First-principles data

Ti2Ir6B [Fm-3m] | DFT-HSE06 | average DOS within approximately ±0.2 eV of the Fermi level: 0.269 states/eV per atom
Co$_{2}$FeSn [P4/mmm, No. 123], (001)-plane biaxial strain: -0.8% | DFT (LDA) | average DOS within approximately ±0.2 eV of the Fermi level: 1.057 states/eV per atom | Fermi-surface average of v$_{F}$: 2.195 10⁵ m/s | spin polarization around the Fermi energy: -63.07 % | largest atomic spin magnetic moment: 2.783 Bohr magnetons
MnN$_{2}$Pd [I$\bar{4}$2d, No. 122] | AM05 | average DOS within approximately ±0.2 eV of the Fermi level: 0.790 states/eV per atom
Au2GaPb2 [Cmc21], -2.25% uniaxial strain along [100], other dimensions held | DFT-r2SCAN | average DOS within approximately ±0.2 eV of the Fermi level: 0.278 states/eV per atom | energy relative to the unstrained structure: 3.846 meV per atom | uniaxial stress (+ tensile, − compressive): -2.216 GPa
GdPd$_{2}$Si$_{2}$ [I4/mmm, No. 139], -1.5% [001] uniaxial strain | HSE03 | average DOS within approximately ±0.2 eV of the Fermi level: 0.362 states/eV per atom | spin polarization around the Fermi energy: -4.42 % | largest atomic spin magnetic moment: 7.098 Bohr magnetons
In$_{3}$Sc$_{4}$Se [Cmmm, No. 65] | DFT-r2SCAN | average DOS within approximately ±0.2 eV of the Fermi level: 0.643 states/eV per atom
AgCu$_{4}$Pt$_{3}$ [Pmm2, No. 25], -1% [010] uniaxial strain | optB88-vdW | average DOS within approximately ±0.2 eV of the Fermi level: 0.471 states/eV per atom
AgAuCoPdSn$_{4}$ [Cm, No. 8] | DFT-r2SCAN | average DOS within approximately ±0.2 eV of the Fermi level: 0.501 states/eV per atom
BC$_{2}$Sc$_{2}$ [I4/mmm, No. 139], (001)-plane biaxial strain: +0.75% | WC | average DOS within approximately ±0.2 eV of the Fermi level: 0.375 states/eV per atom
Pt3Ni2 [P-1], spins ferromagnetic | HSE12 | average DOS within approximately ±0.2 eV of the Fermi level: 0.321 states/eV per atom | spin polarization around the Fermi energy: -17.64 % | largest atomic spin magnetic moment: 1.427 Bohr magnetons
Ag$_{2}$CoGaSc$_{4}$ [R$\bar{3}$m, No. 166], lattice fixed to that of Sc$_{4}$CoCu$_{2}$Ga | DFT-PBEsol | average DOS within approximately ±0.2 eV of the Fermi level: 0.654 states/eV per atom
AuPb$_{2}$Pt [P$\bar{3}$m1, No. 164] | SCAN+rVV10 | average DOS within approximately ±0.2 eV of the Fermi level: 0.400 states/eV per atom | Fermi-surface average of v$_{F}$: 9.163 10⁵ m/s
CHf$_{2}$S MAX phase, (0001) biaxial strain, ε$_{∥}$ = -3%, ε$_{⊥}$ = 0 | BEEF-vdW | average DOS within approximately ±0.2 eV of the Fermi level: 0.167 states/eV per atom | energy relative to the unstrained structure: 36.91 meV per atom | average in-plane stress (tensile positive): -14.06 GPa
VSiSe [P4/nmm], on the lattice of NbSiSe | DFT (LDA) | average DOS within approximately ±0.2 eV of the Fermi level: 0.582 states/eV per atom
GeNi$_{7}$ [P$\bar{6}$m2, No. 187], (0001)-plane biaxial strain: +3.6% | DFT (LDA) | average DOS within approximately ±0.2 eV of the Fermi level: 1.645 states/eV per atom | spin polarization around the Fermi energy: -57.05 % | largest atomic spin magnetic moment: 0.558 Bohr magnetons
BaCuOS [Pmmm, No. 47], -1.5% [001] uniaxial strain | DFT (LDA) | average DOS within approximately ±0.2 eV of the Fermi level: 0.398 states/eV per atom | Fermi-surface average of v$_{F}$: 4.460 10⁵ m/s